{"formula": "bare monoclinic HfO2(-111)", "case": "C atom (bonded to H and 2 C; one of 4 alike) of intact adsorbed MgCp2, coverage 0.76 per nm²", "xc": "PBEsol ΔSCF on r²SCAN+rVV10 geometries", "remark": "its lab check passed, but had no case like this; partly dissociated, with a bond stretched by over 18%", "core-level C 1s binding energy (from the vacuum level of the adsorbate-free surface, calibrated to one measured line) [eV]": 289.24}